{"compound": "wurtzite ZnO", "space_group": "P63mc", "system": "S migration by the interstitial mechanism, path: the lowest for long-range travel within one plane, charge +2", "method": "DFT (PBEsol)", "remark": "not checked against measurements", "migration barrier [eV]": 0.75}
{"compound": "N1 V1", "space_group": "P-6m2", "system": "nickel hopping between interstitial positions", "method": "optB86b-vdW on r2SCAN geometries", "remark": "not checked against measurements", "migration barrier (along [001]) [eV]": 2.96, "migration barrier (in all three dimensions) [eV]": 2.96, "solution energy at the highest saddle (against bulk Ni) [eV]": 10.27}
{"compound": "TaSi2", "space_group": "P6222", "system": "Pd migration by the vacancy mechanism, on Si's site, paired with a vacancy of Si", "method": "optB86b-vdW on r2SCAN geometries", "remark": "not checked against measurements; activation energies built on it missed their lab check", "migration barrier (along [001]) [eV]": 0.66, "upper bound on the migration barrier (in all three dimensions) [eV]": 1.08, "top of the highest hop in which the guest moves (above the lowest guest-vacancy pair) [eV]": 0.66}
{"compound": "Al3 Ti1", "space_group": "I4/mmm", "system": "vanadium diffusing by the vacancy mechanism, V substituting for Al together with an Al vacancy as the initial state, whose lowest-energy solute-vacancy complex places V on an Ti site", "method": "RPBE on r2SCAN geometries", "remark": "not checked against measurements; a lower, disordered structure isn't counted; an upper bound; activation energies built on it missed their lab check", "migration barrier (within the (001) plane) [eV]": 1.20, "upper bound on the migration barrier (in all three dimensions) [eV]": 1.47, "top of the highest hop in which the guest moves (above the lowest guest-vacancy pair) [eV]": 0.89}